Calculations on the reaction SiH4(g) + Cl* → H* + SiH3Cl(g) (exchange with a surface group; the two bonds swap partners) at a surface Si atom that is rebonded to a step on stepped Si(001)-2x1:Cl surface, SB steps, rebonded edge structure (in-plane supercell area 4.73 nm²) with HSE06-D3(BJ)//r2SCAN+rVV10 (remark: not checked against measurements) yield an activation barrier (from the adsorbed state) of 1.64 eV, a transition-state energy (relative to the separated reactants) of 1.31 eV, a reverse barrier (from the adsorbed products) of 1.46 eV and an overall barrier (largest rise from any state to a later one, desorption included) of 1.64 eV.

Calculations on the reaction N-H* + HfCl4 → N-HfCl3* + HCl on AlN(0001), with NH2 on three in four of the top Al atoms and NH3 on the rest (1.00 nm² cell) with optB88-vdW//r2SCAN+rVV10 (remark: r2SCAN+rVV10 missed its lab check on barriers; the polar slab has an unscreened field) yield an activation barrier (from the adsorbed state) of 1.01 eV and a transition-state energy (relative to the separated reactants) of -0.53 eV.

Calculations on the reaction [C2H5O]* + Ru(dmbd)(CO)3 → [C2H5O]Ru(dmbd)(CO)2* + CO (Ru(dmbd)(CO)3 = tricarbonyl(2,3-dimethylbutadiene)ruthenium) at a full inhibitor layer of ethanol (bound by EtOH → C2H5O* + ½ H2; 6.7 per nm²), less one molecule per cell, on clean TiN(100) (in-plane cell area 1.78 nm²) with rev-vdW-DF2//r2SCAN+rVV10 (remark: not checked against measurements; a higher saddle may lie on the way; an unconfirmed saddle; its electronic state is in doubt) yield an activation barrier (from the adsorbed state) of 2.89 eV.

Calculations on the etch step *Hf + *OH + HF(g) + H2O(g) → *Hf-F + H2O(g) + H2O(g) (HF turning OH into H2O, with H2O as the proton's relay) on aminated monoclinic HfO2(001), with 3.8 bridging NH2 and 3.8 bridging OH per nm² (1.06 nm² slab cell) with HSE06-D3(BJ)//r2SCAN+rVV10 (remark: not checked against measurements; a barrierless path may exist; the surface is metastable, as it has a lower form) yield an activation barrier (from the adsorbed state) of 0.14 eV and a transition-state energy (relative to the separated reactants) of -0.91 eV.

Calculations on the reaction HfCl4 → HfCl3* + Cl* (with one of the surface's OH pulled off it and onto the Hf) on model native oxide of Cu: Cu2O(100), bridging OH coverage 5.6 per nm² (in-plane cell area 1.43 nm²) with rev-vdW-DF2//r2SCAN+rVV10 (remark: r2SCAN+rVV10 missed its lab check on barriers; a lower path may exist) yield an activation barrier (from the adsorbed state) of 0.54 eV and a transition-state energy (relative to the separated reactants) of -0.81 eV.

With r2SCAN+rVV10, we obtain for the reaction O-H* + GaCl3 → O-GaCl2* + HCl on amorphous Al2O3 with 7.2 OH per nm² (1.11 nm² cell) (remark: this method missed its lab check on barriers; includes a surface proton's move; one patch of a glass that a learned potential made; other bonds change too; the saddle covers only part of the step; the slab has a lower form) an activation barrier (from the adsorbed state) of 1.29 eV.

Calculations on the ligand transfer F* + BCl3 → Cl* + BFCl2, which hands Cl to a top Mg atom (originally bonded to 5 F) on (110) MgF2 (1.58 nm² slab cell) with rev-vdW-DF2//r2SCAN+rVV10 (remark: r2SCAN+rVV10 missed its lab check on barriers; no saddle was found; the ligand ends on another atom) yield an activation barrier (from the adsorbed state) of 0.46 eV.

With rev-vdW-DF2//r2SCAN+rVV10, we obtain for the etch step (*CH2)2(*O)SiF + HF(g) + H2O(g) → (*CH2)(*O)SiF2 + *CH3 + H2O(g) (HF breaking the Si-C back bond, with H2O as the proton's relay; CH2 in place of two of the site's O neighbours) on α-cristobalite SiO2(101) with 4.9 single silanols per nm² (1.63 nm² cell) (remark: r2SCAN+rVV10 missed its lab check on barriers) an activation barrier (from the adsorbed state) of 2.19 eV, a transition-state energy (relative to the separated reactants) of 0.91 eV and a reverse barrier (from the adsorbed products) of 2.23 eV.

With RPBE//r2SCAN+rVV10, we obtain for the reaction BH2* → BH* + H* (decomposition of an adsorbed fragment; the group's H moves to a surface C atom that is two bonds from its site) at two neighbouring top atoms (C-BH2 and bare C) on otherwise H-covered 4H-SiC(000-1) (in-plane supercell area 0.98 nm²) (remark: r2SCAN+rVV10 missed its lab check on barriers) an activation barrier of 1.04 eV and a reverse barrier of 1.02 eV.

With r2SCAN+rVV10, we obtain for the reaction O-H* + Hf(NMe2)4 → O-Hf(NMe2)3* + HNMe2 (first ligand exchange) on β-Si3N4(0001) terminated with 6.0 OH and 6.0 NH groups per nm² (in-plane supercell area 1.50 nm²) (remark: this method missed its lab check on barriers; no saddle was found; the barrier from the intact adsorbed state is unknown) an activation barrier (from the start of the path) of 0.00 eV and an overall barrier (largest rise from any state to a later one, desorption included) of 0.45 eV.

With HSE06-D3(BJ)//r2SCAN+rVV10 with a ωB97M-V cluster correction, we obtain for the etch step (*GeH)(*Si)2SiH + H2O(g) → (*Si)2SiH(OH) + *GeH2 (H2O breaking the Si-Ge dimer bond) on Si0.5Ge0.5(100)-(2×1), with one H on each dimer atom (at the Si that starts bonded to H at 1.49, Si at 2.35, Si at 2.36 and Ge at 2.46 Å, whose 2.46 Å bond breaks, 1.22 nm² cell) (remark: r2SCAN+rVV10 missed its lab check on barriers; one random arrangement of the alloy) an activation barrier (from the adsorbed state) of 1.22 eV, a transition-state energy (relative to the separated reactants) of 1.03 eV, a reverse barrier of 1.79 eV and an overall barrier (largest rise from any state to a later one) of 1.22 eV.

With HSE06-D3(BJ)//r2SCAN+rVV10 with a ωB97M-V cluster correction, we obtain for the reaction GeCl4(g) → GeCl3* + Cl* (dissociative adsorption) at two bonded surface atoms (bare Ge and bare Ge) on otherwise H-covered Ge(110) (1.36 nm² cell) (remark: r2SCAN+rVV10 missed its lab check on barriers) an activation barrier (from the adsorbed state) of 0.35 eV, a transition-state energy (relative to the separated reactants) of -0.17 eV, a reverse barrier of 2.23 eV and an overall barrier (largest rise from any state to a later one) of 0.35 eV.

Calculations on the reaction Mo(cht)(CO)3 → Mo(cht)(CO)2* + CO* (Mo(cht)(CO)3 = tricarbonyl(cycloheptatriene)molybdenum) on pristine W(110) (in-plane cell area 1.13 nm²) with optB88-vdW//r2SCAN+rVV10 (remark: r2SCAN+rVV10 missed its lab check on barriers; the adsorbed molecule has a nearly broken bond) yield an activation barrier (from the adsorbed state) of 0.50 eV.

Calculations on the ligand transfer F* + AlCl(CH3)2 → CH3* + AlFCl(CH3), which hands CH3 to a top La atom (originally bonded to 9 F) on (0001) LaF3 (1.33 nm² slab cell) with r2SCAN+rVV10 (remark: this method missed its lab check on barriers; a higher saddle may lie on the way; a lower path may exist) yield an activation barrier (from the adsorbed state) of 2.21 eV, a transition-state energy (relative to the separated reactants) of 0.27 eV, a reverse barrier (from an intermediate) of 0.26 eV and an overall barrier (largest rise from any state to a later one, desorption included) of 2.97 eV.

Calculations on the etch step *TiF2 + HCl(g) → *TiF2-Cl + H (on 1 F) (HCl splitting its H-Cl bond) on fluorinated anatase TiO2(101), with 5.2 terminal F and 5.2 bridging F per nm² (A_cell = 1.16 nm²) with r2SCAN+rVV10 (remark: not checked against measurements) yield an activation barrier (from the adsorbed state) of 1.00 eV, a transition-state energy (relative to the separated reactants) of 0.78 eV and an overall barrier (largest rise from any state to a later one) of 1.00 eV.

Calculations on the reaction Cl* + H* → HCl(g) (recombinative desorption) at neighbouring atoms of two dimers in one row (Si-Cl and Si-H) on Si(001)-(2×1) with spectator H adatoms and a single As atom buried directly below the reaction site (in-plane supercell area 2.36 nm²) with rev-vdW-DF2//r2SCAN+rVV10 (remark: r2SCAN+rVV10 missed its lab check on barriers) yield an activation barrier of 1.89 eV, a reverse barrier (from the adsorbed products) of 0.12 eV and an overall barrier (largest rise from any state to a later one, desorption included) of 2.03 eV.